Calculated properties

gaseous GeH(GeH3) (name: (germyl)hydridogermanium) was studied in binary-encounter-Bethe (BEB) theory on G0W0 levels//ωB97X-D3(BJ) (remark: not checked against measurements), where its total EI cross section (70 eV) equals 9.67 Å², its total EI cross section (100 eV) equals 8.72 Å², its total EI cross section (200 eV) equals 6.20 Å², its total EI cross section (500 eV) equals 3.34 Å² and its total EI cross section (1000 eV) equals 1.96 Å². gaseous W(tBu)Cl5 (name: (tert-butyl)pentachlorotungsten) was studied in binary-encounter-Bethe (BEB) theory on G0W0 levels//ωB97X-D3(BJ) (remark: not checked against measurements), where its total EI cross section (70 eV) equals 34.5 Å², its total EI cross section (100 eV) equals 33.1 Å², its total EI cross section (200 eV) equals 25.6 Å², its total EI cross section (500 eV) equals 14.7 Å² and its total EI cross section (1000 eV) equals 8.83 Å². Within binary-encounter-Bethe (BEB) theory on G0W0 levels//ωB97X-D3(BJ), gaseous SnClBr2 (name: dibromochlorotin) (remark: not checked against measurements) is found to have a total EI cross section (70 eV) of 15.8 Å², a total EI cross section (100 eV) of 14.6 Å², a total EI cross section (200 eV) of 10.8 Å², a total EI cross section (500 eV) of 6.00 Å² and a total EI cross section (1000 eV) of 3.55 Å². Within binary-encounter-Bethe (BEB) theory on Hartree-Fock orbitals with an ωB97M-V threshold, gaseous ScEt2(OH) (name: diethyl(hydroxo)scandium) (remark: not checked against measurements) is found to have a total EI cross section (70 eV) of 16.9 Å², a total EI cross section (100 eV) of 16.5 Å², a total EI cross section (200 eV) of 13.2 Å², a total EI cross section (500 eV) of 7.76 Å² and a total EI cross section (1000 eV) of 4.71 Å². Within binary-encounter-Bethe (BEB) theory on G0W0 levels//ωB97X-D3(BJ), gaseous SiH3(CH2Ph) (name: (benzyl)silane) (remark: not checked against measurements) is found to have a total EI cross section (70 eV) of 21.4 Å², a total EI cross section (100 eV) of 20.5 Å², a total EI cross section (200 eV) of 15.9 Å², a total EI cross section (500 eV) of 9.15 Å² and a total EI cross section (1000 eV) of 5.50 Å². Within binary-encounter-Bethe (BEB) theory on G0W0 levels//ωB97X-D3(BJ), gaseous GeCl2(PH3) (name: dichloro(phosphine)germanium) (remark: not checked against measurements) is found to have a total EI cross section (70 eV) of 16.1 Å², a total EI cross section (100 eV) of 15.0 Å², a total EI cross section (200 eV) of 11.2 Å², a total EI cross section (500 eV) of 6.20 Å² and a total EI cross section (1000 eV) of 3.67 Å². Within binary-encounter-Bethe (BEB) theory on G0W0 levels//ωB97X-D3(BJ), gaseous HfCl3(SMe) (name: trichloro(methanethiolato)hafnium) (remark: not checked against measurements) is found to have a total EI cross section (70 eV) of 20.9 Å², a total EI cross section (100 eV) of 20.0 Å², a total EI cross section (200 eV) of 15.4 Å², a total EI cross section (500 eV) of 8.78 Å² and a total EI cross section (1000 eV) of 5.26 Å². gaseous Ge(OH)(OtBu) (name: (tert-butoxo)(hydroxo)germanium) was studied in binary-encounter-Bethe (BEB) theory on G0W0 levels//ωB97X-D3(BJ) (remark: not checked against measurements), where its total EI cross section (70 eV) equals 18.5 Å², its total EI cross section (100 eV) equals 18.1 Å², its total EI cross section (200 eV) equals 14.5 Å², its total EI cross section (500 eV) equals 8.57 Å² and its total EI cross section (1000 eV) equals 5.21 Å². gaseous BH2(NEtMe) (name: (ethylmethylamino)borane) was studied in binary-encounter-Bethe (BEB) theory on G0W0 levels//ωB97X-D3(BJ) (remark: not checked against measurements), where its total EI cross section (70 eV) equals 13.7 Å², its total EI cross section (100 eV) equals 13.3 Å², its total EI cross section (200 eV) equals 10.5 Å², its total EI cross section (500 eV) equals 6.11 Å² and its total EI cross section (1000 eV) equals 3.69 Å². gaseous GeHMe (name: hydrido(methyl)germanium) was studied in binary-encounter-Bethe (BEB) theory on G0W0 levels//ωB97X-D3(BJ) (remark: not checked against measurements), where its total EI cross section (70 eV) equals 7.84 Å², its total EI cross section (100 eV) equals 7.26 Å², its total EI cross section (200 eV) equals 5.36 Å², its total EI cross section (500 eV) equals 2.98 Å² and its total EI cross section (1000 eV) equals 1.77 Å². gaseous InBr2 (name: indium dibromide) was studied in binary-encounter-Bethe (BEB) theory on G0W0 levels//ωB97X-D3(BJ) (remark: not checked against measurements), where its total EI cross section (70 eV) equals 12.9 Å², its total EI cross section (100 eV) equals 12.2 Å², its total EI cross section (200 eV) equals 9.40 Å², its total EI cross section (500 eV) equals 5.48 Å² and its total EI cross section (1000 eV) equals 3.33 Å². Within binary-encounter-Bethe (BEB) theory on G0W0 levels//ωB97X-D3(BJ), gaseous CFI3 (name: fluorotriiodomethane) (remark: not checked against measurements) is found to have a total EI cross section (70 eV) of 18.5 Å², a total EI cross section (100 eV) of 17.3 Å², a total EI cross section (200 eV) of 13.0 Å², a total EI cross section (500 eV) of 7.32 Å² and a total EI cross section (1000 eV) of 4.37 Å². gaseous InOBr (name: bromooxoindium) was studied in binary-encounter-Bethe (BEB) theory on G0W0 levels//ωB97X-D3(BJ) (remark: not checked against measurements), where its total EI cross section (70 eV) equals 10.1 Å², its total EI cross section (100 eV) equals 9.90 Å², its total EI cross section (200 eV) equals 8.08 Å², its total EI cross section (500 eV) equals 4.92 Å² and its total EI cross section (1000 eV) equals 3.04 Å². Within binary-encounter-Bethe (BEB) theory on G0W0 levels//ωB97X-D3(BJ), gaseous Si(NMe2)(OMe) (name: (dimethylamido)(methoxo)silicon) (remark: not checked against measurements) is found to have a total EI cross section (70 eV) of 16.7 Å², a total EI cross section (100 eV) of 16.2 Å², a total EI cross section (200 eV) of 12.8 Å², a total EI cross section (500 eV) of 7.51 Å² and a total EI cross section (1000 eV) of 4.55 Å². Within binary-encounter-Bethe (BEB) theory on G0W0 levels//ωB97X-D3(BJ), gaseous MgH(OEt) (name: ethoxohydridomagnesium) (remark: not checked against measurements) is found to have a total EI cross section (70 eV) of 11.3 Å², a total EI cross section (100 eV) of 10.8 Å², a total EI cross section (200 eV) of 8.47 Å², a total EI cross section (500 eV) of 4.92 Å² and a total EI cross section (1000 eV) of 2.97 Å². gaseous AlCl2(NMe2) (name: dichloro(dimethylamido)aluminium) was studied in binary-encounter-Bethe (BEB) theory on G0W0 levels//ωB97X-D3(BJ) (remark: not checked against measurements), where its total EI cross section (70 eV) equals 17.6 Å², its total EI cross section (100 eV) equals 16.9 Å², its total EI cross section (200 eV) equals 13.1 Å², its total EI cross section (500 eV) equals 7.56 Å² and its total EI cross section (1000 eV) equals 4.54 Å². gaseous RuF(CO)2 (name: dicarbonylfluororuthenium) was studied in binary-encounter-Bethe (BEB) theory on G0W0 levels//ωB97X-D3(BJ) (remark: not checked against measurements), where its total EI cross section (70 eV) equals 12.3 Å², its total EI cross section (100 eV) equals 12.6 Å², its total EI cross section (200 eV) equals 10.8 Å², its total EI cross section (500 eV) equals 6.82 Å² and its total EI cross section (1000 eV) equals 4.25 Å². gaseous Rh(OH)3 (name: trihydroxorhodium) was studied in binary-encounter-Bethe (BEB) theory on G0W0 levels//ωB97X-D3(BJ) (remark: not checked against measurements), where its total EI cross section (70 eV) equals 12.1 Å², its total EI cross section (100 eV) equals 12.3 Å², its total EI cross section (200 eV) equals 10.4 Å², its total EI cross section (500 eV) equals 6.50 Å² and its total EI cross section (1000 eV) equals 4.03 Å². gaseous Al2Me6 (name: trimethylaluminium dimer) was studied in binary-encounter-Bethe (BEB) theory on G0W0 levels//ωB97X-D3(BJ) (remark: not checked against measurements), where its total EI cross section (70 eV) equals 26.0 Å², its total EI cross section (100 eV) equals 24.7 Å², its total EI cross section (200 eV) equals 18.9 Å², its total EI cross section (500 eV) equals 10.8 Å² and its total EI cross section (1000 eV) equals 6.46 Å². Within binary-encounter-Bethe (BEB) theory on G0W0 levels//ωB97X-D3(BJ), gaseous Mo(OAc)3 (name: tris(acetato)molybdenum) (remark: not checked against measurements) is found to have a total EI cross section (70 eV) of 28.6 Å², a total EI cross section (100 eV) of 28.8 Å², a total EI cross section (200 eV) of 24.0 Å², a total EI cross section (500 eV) of 14.7 Å² and a total EI cross section (1000 eV) of 9.07 Å². gaseous WSCl2 (name: dichlorosulfidotungsten) was studied in binary-encounter-Bethe (BEB) theory on G0W0 levels//ωB97X-D3(BJ) (remark: not checked against measurements; a ground state's spin is unsure), where its total EI cross section (70 eV) equals 15.8 Å², its total EI cross section (100 eV) equals 15.0 Å², its total EI cross section (200 eV) equals 11.5 Å², its total EI cross section (500 eV) equals 6.55 Å² and its total EI cross section (1000 eV) equals 3.92 Å². gaseous GeMeI2 (name: diiodo(methyl)germanium) was studied in binary-encounter-Bethe (BEB) theory on G0W0 levels//ωB97X-D3(BJ) (remark: not checked against measurements), where its total EI cross section (70 eV) equals 18.0 Å², its total EI cross section (100 eV) equals 16.4 Å², its total EI cross section (200 eV) equals 11.9 Å², its total EI cross section (500 eV) equals 6.51 Å² and its total EI cross section (1000 eV) equals 3.83 Å². gaseous SH(NEtMe) (name: (ethylmethylamido)hydridosulfur) was studied in binary-encounter-Bethe (BEB) theory on G0W0 levels//ωB97X-D3(BJ) (remark: not checked against measurements), where its total EI cross section (70 eV) equals 15.5 Å², its total EI cross section (100 eV) equals 14.9 Å², its total EI cross section (200 eV) equals 11.7 Å², its total EI cross section (500 eV) equals 6.74 Å² and its total EI cross section (1000 eV) equals 4.06 Å². Within binary-encounter-Bethe (BEB) theory on G0W0 levels//ωB97X-D3(BJ), gaseous SH(NMe2) (name: (dimethylamido)hydridosulfur) (remark: not checked against measurements) is found to have a total EI cross section (70 eV) of 12.6 Å², a total EI cross section (100 eV) of 12.1 Å², a total EI cross section (200 eV) of 9.44 Å², a total EI cross section (500 eV) of 5.46 Å² and a total EI cross section (1000 eV) of 3.29 Å². Within binary-encounter-Bethe (BEB) theory on G0W0 levels//ωB97X-D3(BJ), gaseous Ru(allyl)Br(CO) (name: (allyl)bromo(carbonyl)ruthenium) (remark: not checked against measurements) is found to have a total EI cross section (70 eV) of 21.3 Å², a total EI cross section (100 eV) of 20.7 Å², a total EI cross section (200 eV) of 16.5 Å², a total EI cross section (500 eV) of 9.72 Å² and a total EI cross section (1000 eV) of 5.90 Å². gaseous InO2 (name: indium dioxide) was studied in binary-encounter-Bethe (BEB) theory on G0W0 levels//ωB97X-D3(BJ) (remark: not checked against measurements), where its total EI cross section (70 eV) equals 7.58 Å², its total EI cross section (100 eV) equals 7.72 Å², its total EI cross section (200 eV) equals 6.70 Å², its total EI cross section (500 eV) equals 4.29 Å² and its total EI cross section (1000 eV) equals 2.70 Å². Within binary-encounter-Bethe (BEB) theory on G0W0 levels//ωB97X-D3(BJ), gaseous Te(SiH3)Cl (name: chloro(silyl)tellurium) (remark: not checked against measurements) is found to have a total EI cross section (70 eV) of 13.6 Å², a total EI cross section (100 eV) of 12.5 Å², a total EI cross section (200 eV) of 9.11 Å², a total EI cross section (500 eV) of 5.01 Å² and a total EI cross section (1000 eV) of 2.95 Å². gaseous B(CH2Ph)Cl2 (name: (benzyl)dichloroborane) was studied in binary-encounter-Bethe (BEB) theory on G0W0 levels//ωB97X-D3(BJ) (remark: not checked against measurements), where its total EI cross section (70 eV) equals 25.1 Å², its total EI cross section (100 eV) equals 24.2 Å², its total EI cross section (200 eV) equals 18.9 Å², its total EI cross section (500 eV) equals 10.9 Å² and its total EI cross section (1000 eV) equals 6.58 Å². Within binary-encounter-Bethe (BEB) theory on G0W0 levels//ωB97X-D3(BJ), gaseous SiMe3(SMe) (name: (methanethiolato)trimethylsilane) (remark: not checked against measurements) is found to have a total EI cross section (70 eV) of 20.5 Å², a total EI cross section (100 eV) of 19.5 Å², a total EI cross section (200 eV) of 14.9 Å², a total EI cross section (500 eV) of 8.45 Å² and a total EI cross section (1000 eV) of 5.05 Å². gaseous InMe2(SMe) (name: (methanethiolato)dimethylindium) was studied in binary-encounter-Bethe (BEB) theory on G0W0 levels//ωB97X-D3(BJ) (remark: not checked against measurements), where its total EI cross section (70 eV) equals 18.7 Å², its total EI cross section (100 eV) equals 17.9 Å², its total EI cross section (200 eV) equals 14.0 Å², its total EI cross section (500 eV) equals 8.21 Å² and its total EI cross section (1000 eV) equals 4.99 Å². gaseous InMe2(nBu) (name: butyldimethylindium) was studied in binary-encounter-Bethe (BEB) theory on G0W0 levels//ωB97X-D3(BJ) (remark: not checked against measurements), where its total EI cross section (70 eV) equals 23.5 Å², its total EI cross section (100 eV) equals 22.7 Å², its total EI cross section (200 eV) equals 18.0 Å², its total EI cross section (500 eV) equals 10.6 Å² and its total EI cross section (1000 eV) equals 6.45 Å². Within binary-encounter-Bethe (BEB) theory on G0W0 levels//ωB97X-D3(BJ), gaseous CCl (name: chloromethylidyne radical) (remark: not checked against measurements) is found to have a total EI cross section (70 eV) of 5.17 Å², a total EI cross section (100 eV) of 5.00 Å², a total EI cross section (200 eV) of 3.91 Å², a total EI cross section (500 eV) of 2.26 Å² and a total EI cross section (1000 eV) of 1.36 Å².